r2SCAN run on CdPb7Te8 (R3m, No. 160) finished: density = 6.012 g/cm³, mean distance to the nearest neighbour = 3.019 Å, lattice constant a = 4.519 Å, lattice constant c = 121.1 Å, mean distance from the Pb site to its 4 nearest neighbours = 3.195 Å
r2SCAN run on Mn4GeC2As (P-6m2) finished: density = 7.115 g/cm³, mean distance to the nearest neighbour = 2.152 Å, lattice constant a = 3.013 Å, lattice constant c = 11.62 Å, mean distance from the Mn site to its 3 nearest neighbours = 2.016 Å
r2SCAN run on Sc3Y4BN8 (P3m1) finished: density = 4.133 g/cm³, mean distance to the nearest neighbour = 2.055 Å, lattice constant a = 3.710 Å, lattice constant c = 20.67 Å, mean distance from the Sc site to its first shell of neighbours = 2.143 Å
PBEsol run on HfTaNb2Ni4Si8 (I4mm, No. 107), (110)-layered antiferromagnetic order finished: density = 7.597 g/cm³, mean distance to the nearest neighbour = 2.441 Å